Computed values

Calculations on the aqueous cleavage of the Sn-O bond of Sn(OH)3-OSn(OH)3 (a cluster model of SnO2) by HF2⁻ with NH4⁺ (3 further explicit waters, etchant at 1 mol/L, its parts already together, a path on which the metal first binds the new group) with r2SCAN-D4/SMD//B3LYP-D4 (remark: this method missed its lab check; includes the metal's uptake of water; the metal may hold too few waters; forms with a further bridge, which can be much lower, were left out) yield a Gibbs free energy of the reactant complex relative to the separated reactants at 25 °C of -100.2 kJ/mol, a Gibbs free energy of the first transition state (Sn-F bond formation and H transfer) relative to the separated reactants at 25 °C of -92.5 kJ/mol, a G_rel of the 1st intermediate (intact bond, new metal-bound group other than H2O, T = 25 °C, referenced to separated reactants) of -141.0 kJ/mol, a ΔG_TS2 relative to the free reactants (Sn-F bond forming, T = 25 °C) of -101.7 kJ/mol, a Gibbs energy of the 2nd intermediate with respect to the infinitely separated reactants at 25 °C (bond retained, new group other than water coordinated to the metal) of -162.5 kJ/mol and a Gibbs free energy of TS3 (Sn-O bond cleavage) relative to the separated reactants at 25 °C of -108.8 kJ/mol. With PBE0-D3(BJ) on r2SCAN+rVV10 geometries, we obtain for one triplet O2 molecule in HfAl₂O₅ in non-crystalline form (at one cell's bottleneck, in a ring of 3 Al, 2 Hf and 5 O atoms, centred 1.55 Å from the nearest atom of the undisturbed glass, closest contact O to Al 2.09 Å) (remark: not checked against measurements; a learned potential made the glass; bonds of the glass change; the search can miss sites where the gas takes an electron or reacts; for the intact gas, which may also react with the glass; the gas is partly an ion, which semilocal DFT favours; the barrier is only a lower bound for its path; a lower path may be missing) an overall permeation barrier along the optimal minimum-energy path (MEP) through the glass, referenced to the isolated gas species of 3.97 eV and a diffusion energy barrier ΔE_diff (top of the easiest pathway through the glass, with the lowest-energy site as zero) of 2.93 eV. Calculations on one Cl atom on free-standing monolayer 1H-WSe₂ with two Se vacancies, one in each face and as close as they can be (at the transition state for permeation) with r2SCAN+rVV10 (remark: bonds of the sheet break open) yield a highest harmonic wavenumber of the guest with the sheet frozen of 468 1/cm, a 2nd largest harmonic wavenumber from the guest-only partial Hessian (sheet frozen) of 333 1/cm and a 3rd highest normal-mode wavenumber of the guest with the substrate frozen, imaginary modes negative of -136 1/cm. Calculations on a 5-atom antimony nucleus on the clean InP(110) surface (unreacted adsorbed state) with r2SCAN+rVV10 (remark: this method missed its lab check; the flat form isn't level) yield an energy of the heaped or upright form relative to the flat-lying form of 0.05 eV. With r2SCAN+rVV10, we obtain for CO adsorbed on bare tetragonal SrTiO3(001), TiO2-ended (coverage 0.83 per nm², intact) (remark: the gap nearly closes, so it's sensitive to the cell and method; the real surface's reconstruction is left out; a bond of the surface opens) a surface preparation energy (distortion to the adsorption geometry) of 6.68 eV, an adsorbate strain energy (distortion/interaction analysis) of 1.00 eV, an interaction energy of the deformed adsorbate and surface of -8.67 eV, a dispersion component of the adsorption energy from the nonlocal correlation functional of -0.10 eV, a ΔE_ZPE on adsorption of 0.16 eV and a maximum harmonic frequency of the adsorbate of 1639 1/cm. With HSE06 on r2SCAN geometries, we obtain for an In atom (with a share of the trapped electrons; neighbours O at 2.06, 2.15, 2.30 and 2.40 Å; H at 1.75 Å; nearest metal Ga at 3.24 Å; 1.75 Å from the defect) at an O vacancy with one H 2.7 Å away (charge -1; as H on metal; the missing O was bonded to 3 In; the metals nearest to the vacant site are Ga at 1.6 Å, In at 2.1 Å, In at 2.1 Å, In at 2.2 Å and In at 3.9 Å) in amorphous indium gallium zinc oxide with an atomic ratio of In:Ga:Zn = 10:1:1 (remark: such values missed their lab check, which had only other elements; a learned potential made the glass; it may ionize in a larger cell; metals trap two of the electrons, and in HSE06 such forms are almost never as stable as charge +1) a QCC C_Q for In-115 of -503 MHz and a quadrupole asymmetry parameter η of 0.29. Calculations on a Hg_Hf center in monoclinic hafnium oxide (space group P2₁/c) (charge -3, spin 1/2, about C1 symmetry, nucleus: O with 3 Hf at 2.03 to 2.15 Å, 2.55 Å from the atom with the most spin) with r2SCAN on HSE06 geometries (remark: this charge is never the stable one; in a test radical the isotropic part was over 25% off the all-electron value) yield a ¹⁷O isotropic hyperfine coupling constant of -65.1 MHz and a ¹⁷O anisotropic HFCC A_aniso (A∥ = A_iso + 2A_aniso) of -4.86 MHz. Calculations on vacancy-mediated migration of Os in zirconium nitride (space group Fm-3m) (substitutional on the Zr site, paired with V_Zr) with optB86b-vdW on r2SCAN geometries (remark: not checked against measurements; a structure wasn't relaxed in its final electronic state; activation energies built on it missed their lab check) yield a migration barrier in all three dimensions of 3.09 eV and an energy of the highest solute–vacancy exchange transition state above the lowest-energy solute–vacancy pair of 3.10 eV. With DFT-LDA, we obtain for Mg/V co-substituted AlN in the layered hexagonal phase, kept flat, with cation-site fractions of 8.33% and 4.17%, respectively (zero external stress, random alloy modelled by one Al₄₂Mg₄V₂N₄₈ SQS) (remark: not checked against measurements) a cell parameter a of 3.297 angstrom and a lattice constant c of 4.121 angstrom. Calculations on an O atom (bonded to 2 In and 1 Zn; 1.63 Å from the defect) at interstitial H (charge -1; as a hydroxyl; nearest metals Ga at 2.3 Å, In at 2.7 Å, Zn at 2.7 Å, In at 2.9 Å and In at 3.0 Å) in amorphous indium gallium zinc oxide with an atomic ratio of In:Ga:Zn = 2:1:3 with r2SCAN meta-GGA (remark: not checked against measurements; a learned potential made the glass; the structure isn't a minimum in HSE06; it may ionize in a larger cell; metals trap two of the electrons, and in HSE06 such forms are almost never as stable as charge +1; without the cell's charged background, about 0.2 eV higher per unit of positive charge; with the core hole its sign may differ) yield an initial-state O 1s binding energy relative to the average for oxygen in the defect-free film of -0.17 eV and a defect-induced initial-state shift in the O 1s binding energy of the same atom of 0.15 eV. Calculations on a 2-atom In cluster on monolayer MoSe2 (lowest form found, unreacted with the surface) with HSE06+D3(BJ)//r2SCAN+rVV10 (remark: the same calculation in r2SCAN+rVV10 missed its lab check) yield an E_b = [n E_adatom/slab − E_cluster/slab − (n − 1) E_slab]/n of 0.03 eV, an energy to remove one atom from the cluster as an isolated adatom of 0.06 eV and an average energy per atom needed to remove all atoms of the cluster from the surface to vacuum as free atoms of 1.55 eV. Calculations on the RhCl(PF₃)₂···HN(CH₃)₂ reactant complex on the gas-phase protonolysis pathway to Rh(N(CH₃)₂)(PF₃)₂ + HCl (singlet state) with PBE0-D3(BJ)//ωB97X-D3(BJ) (remark: not checked against measurements) yield an enthalpy change from the free reactants at 298 K of -165.1 kJ/mol. Calculations on the Va_N–Mg_B center in boron nitride (space group F-43m) (charge +1, spin 1/2, about C3v symmetry, nucleus: B with 4 N at 1.54 to 1.61 Å, 2.36 Å from the atom with the most spin, mean of 3 alike) with HSE06 hybrid DFT yield a ¹¹B nuclear quadrupole coupling eQV_zz/h of 0.80 MHz, a η of 0.26, a Voronoi spin population of the atom of 0.006 electrons, an atomic s spin population ρ_s (PAW sphere) of 0.001 electrons and a net p-electron spin within the atom's projector augmented-wave sphere of 0.003 electrons. Calculations on Mo–O bond cleavage in MoO₂(OH)-OMoO₂OH (a cluster model of MoO₃) by H₃PO₄ in aqueous solution (no extra explicit H2O, [etchant] = 1 M, pathway where the new group coordinates to the metal first) with PBE0-D3(BJ)/SMD//B3LYP-D4 (remark: this method missed its lab check; includes the metal's uptake of water; the metal may hold too few waters; forms with a further bridge, which can be much lower, were left out) yield a Gibbs free energy of the reactant complex relative to the separated reactants at 25 °C of -8.8 kJ/mol, a Gibbs energy of activation Δ‡G for TS1 measured from the isolated reactants (formation of the Mo-O bond, 25 °C) of 2.8 kJ/mol, a G_rel of the 1st intermediate (intact bond, new metal-bound group other than H2O, T = 25 °C, referenced to separated reactants) of -8.3 kJ/mol, a Gibbs free energy of the second transition state (H transfer) relative to the separated reactants at 25 °C of 23.2 kJ/mol, a Gibbs energy of the 2nd intermediate with respect to the infinitely separated reactants at 25 °C (bond retained, new group other than water coordinated to the metal) of 20.8 kJ/mol and a Gibbs free energy of TS3 (Mo-O bond cleavage) relative to the separated reactants at 25 °C of 24.3 kJ/mol. Calculations on a Ni_Al center in aluminum nitride (charge -1, spin 1, about Cs symmetry, nucleus: Al with 4 N at 1.89 to 1.90 Å, 4.95 Å from the atom with the most spin) with r2SCAN on HSE06 geometries yield a quadrupole coupling constant C_Q(²⁷Al) of 0.75 MHz and a Voronoi spin population of the atom of 0.002 electrons. With r2SCAN meta-GGA, we obtain for the Ia-3 phase of In₂O₃ with zirconium incorporated at 1.56% of its indium sites (4.8×10²⁰ dopants per cm³) (dopants: neutral and periodic, site neighbors: 6 O, lattice: undoped r2SCAN, site symmetry: 2, SOC: off) (remark: not checked against measurements) a theoretical E_g (undoped host) of 1.647 eV.